{"compound": "Bi1 Ca1 Na1", "space_group": "#36", "method": "a learned potential, on a structure that the potential relaxed and DFT didn't", "volume by a learned potential, on a structure that it relaxed and DFT didn't [Å³ per atom]": 29.25, "formation energy by a learned potential, on a structure that it relaxed and DFT didn't [eV per atom]": -0.716, "energy above rivals by a learned potential, on a structure that it relaxed and DFT didn't [meV per atom]": 65}